Calculated properties

r2SCAN molecular dynamics run on amorphous SiO2 with 1.4 free OH groups per nm², one impact of a neutral 25 eV Ne atom, incidence ⊥ surface, O 0.34 Å off the incident axis at depth 0.6 Å, Si 1.46 Å off it at depth 1.2 Å, slab T = 0 K, depth from the top host atom (+ below, − above) (remark: one trajectory, not a mean; a learned potential made the glass) finished: instantaneous depth of the bombarding particle 0.8 fs into the trajectory = -2.17 Å, instantaneous depth of the bombarding particle 5.1 fs into the trajectory = -1.53 Å, instantaneous depth of the bombarding particle 9.4 fs into the trajectory = -0.88 Å, instantaneous depth of the bombarding particle 13.6 fs into the trajectory = -0.41 Å, instantaneous depth of the bombarding particle 16.9 fs into the trajectory = -0.24 Å, instantaneous depth of the bombarding particle 29.6 fs into the trajectory = -0.04 Å